Simulation summary

When Zr<sub>4</sub>NiGa (101) [P4/mcc, tetragonal] (8.2 Å film) is calculated with PBEsol, the computed band-gap energy is 0.00 eV.
We ran PBEsol on MoNi<sub>8</sub> (100) [I4/mmm, tetragonal] (14.9 Å film) (remark: doubtful: the cells may be in different spin or electronic states, so their differences needn't come from the stated change) and found that its surface energy per unit area is 2.76 J/m².
When Y<sub>2</sub>CuS<sub>2</sub>Te<sub>2</sub>O<sub>14</sub> [P-1, triclinic] is calculated with PBEsol (remark: doubtful), the conduction-band effective mass is 3.89 m_e.
When V<sub>2</sub>In (110) [I4/mmm, tetragonal] (8.9 Å film) is calculated with r2SCAN, the electronic DOS in a window of about ±0.2 eV centered on the Fermi energy is 0.964 states/eV per atom.
When the neutral scandium vacancy (5-fold site) in Sc<sub>8</sub>As<sub>3</sub>PTe<sub>3</sub> [R-3m, rhombohedral] (30-atom cell) is calculated with r2SCAN (remark: doubtful: the average over energy may be far from the value at the Fermi level itself, and can even change the other way), the electronic DOS in a window of about ±0.4 eV centered on the Fermi energy is 0.533 states/eV per atom.
When ScW<sub>5</sub> [C2/m, monoclinic] is calculated with r2SCAN, the ρ is 16.21 g/cm3, the average nearest-neighbor distance is 2.725 Å, the a-axis length is 10.20 Å, the b is 3.181 Å, the cell length c is 6.425 Å and the ∠(a, c) of the conventional cell is 108.6 deg.
We ran LDA on hafnium on the magnesium site in B1 MgO (1 in 27) (remark: doubtful: it includes the strain energy of another functional's geometry) and found that its substitutional energy is 4.65 eV.
We ran GW (G0W0 from r2SCAN) on H2FePO5 [C2/c] (remark: not the ground state) and found that its computed max. energy gap near E<sub>F</sub> is 3.664 eV and its computed energy of the lowest unoccupied state relative to the highest occupied state is 3.664 eV.